Calculated properties

According to r2SCAN+rVV10, Zn₂GeSiP₄ in I4̄, tetragonal has a net magnetic moment of 0.00 μB per atom.
According to G0W0 from r2SCAN, Li₂ZrTeO₆ in R3, rhombohedral has a theoretical excess of the least direct gap over the band gap by G0W0, before the exciton of 0.33 eV.
At the r2SCAN+rVV10 level, the (001) surface plane of Ag₂MgSnTe₄ in I4̄2m, tetragonal (remark: may be polar) shows a surface energy of 0.78 J/m².
At the r2SCAN+U level, CaVSiO₅ in P2₁/c, monoclinic shows a volume of 11.3 Å³ per atom.
According to r²SCAN, PrGa₅ in Immm, orthorhombic (without spin polarization) has a volume of 20.1 Å³ per atom.
According to r2SCAN+rVV10, monoclinic NaSbS₂ has an energy given off on taking up O2 of 4.58 eV per molecule and a mass that the first step takes up as O2 of 15.3 %.
According to r2SCAN+rVV10, the (110) surface plane of Zn₂SiO₅ in Imm2, orthorhombic has a surface energy of 1.17 J/m².
At the r²SCAN level, the (130) surface plane of Cd₂ZnS₃ in Imm2, orthorhombic shows a surface energy of 0.65 J/m².
According to r2SCAN+rVV10, Rb6Au2Se in Immm has a density of 4.07 g/cm³, an energy above competing phases of 59 meV/atom, a cohesive energy of 2.19 eV/atom and a states at Fermi level of 0.50 per eV per atom.
According to r²SCAN, LiHo3GeS7 in P63 has a volume of 20.1 Å³ per atom.
According to r2SCAN+U, Ni5O8 in R-3m has a density of 5.25 g/cm³ and an energy above competing phases of 59 meV/atom.
According to r2SCAN+rVV10, AgCuI₂ in I4̄2d, tetragonal (remark: with spin-orbit coupling) has an energy above competing phases of 31 meV/atom.
According to r2SCAN+U+rVV10, LiV(HPO₄)₂ in P2₁2₁2, orthorhombic has a bulk modulus of 69 GPa.
According to r2SCAN+DMFT at 600 K with a fixed double counting, paramagnetic, HoPt5Si in P4/mmm (remark: 4f levels left out; 4f moments left out) has a paramagnet's gap by DMFT of 0.0 eV, a mass enhancement by DMFT of 1.04, an electronic heat capacity coefficient γ by DMFT, per formula unit of 3.0 mJ/(mol K²), a largest instantaneous local moment along one axis by DMFT of 0.89 μB and a paramagnet's largest lasting local moment along one axis by DMFT of 0.02 μB.
At the r²SCAN level, Ag2F5 in P-1 shows a net magnetic moment of 0.00 μB per atom.
At the r²SCAN level, the (112̄0) surface plane of Bi₃ScO₆ in R3̄, rhombohedral shows a surface energy of 0.28 J/m².
According to r²SCAN, SnVO₄ in I4₁md, tetragonal (remark: the magnetic order is undecided) has a largest atomic moment of 0.83 μB, a magnetisation of 0.18 T and a lead of parallel spins over the best other order of -2 meV per magnetic atom.
According to HSE06, Rb₂SiCl₆ in Fm3̄m, cubic has a theoretical least direct gap of 4.43 eV.
At the r²SCAN level, MnFeIn₂ in P4/mmm, tetragonal shows a net magnetic moment of 0.00 μB per atom.
At the HSE06 level, MnC₄N₄H₂₀Te₂ in C2/c, monoclinic shows a theoretical least direct gap of 2.39 eV.
According to HSE06, NH₆PO₄ in I4̄2d, tetragonal has a theoretical least direct gap of 7.51 eV. As measured, NH6PO4 (I-42d) has an optical gap of 6.8 eV (approximate one-photon absorption edge).
According to r²SCAN, PbS in Pm3̄m, cubic has a net magnetic moment of 0.00 μB per atom.
According to HSE06, Ca₂GdTaO₆ in P2₁/c, monoclinic has a theoretical band gap of 5.44 eV.
At the r²SCAN level, the (2-1-12) surface of CdAs2O6 in P-31m shows a surface energy of 1.01 J/m².